First-principles data

surface reaction (CH3)2NNH2(ads) → N(CH3)2(ads) + NH2(ads) on PF3-covered Mo(110) (3.6 PF3 per nm²), 1.12 nm² of surface per periodic cell by RPBE//rev-vdW-DF2 → energy barrier for the surface reaction from the adsorbed initial state 0.44 eV, transition-state destabilisation relative to the clean surface, both energies referenced to the gas (positive = less stable) 0.05 eV
Si-site P at the symmetric tilt grain boundary with (103) boundary plane and [010] tilt axis in C11b WSi2, 1 solute atom per 1.00 nm² by GGA-PBEsol (remark: not checked against measurements) → lowest segregation energy, referenced to a substitutional site in bulk WSi2 (negative values favour segregation) -0.13 eV